With r2SCAN, we obtain for Y at the Sr position in intermetallic SrLa₂Ag in P4mm, #99 (1 in 8) a DOS within ~0.4 eV of EF of 1.164 states/eV per atom. With r2SCAN, we obtain for Sc5AlN6 in Cmmm an a-axis length of 4.465 Å, a b of 13.27 Å and a unit cell dimension c of 4.463 Å.